Computed values

* 3C-SiC (F-43m), Pd incorporated on the Si sublattice (Pd_Si), q = +2: r2SCAN on-site force constant of Pd (in any direction) 16.3 eV/Å²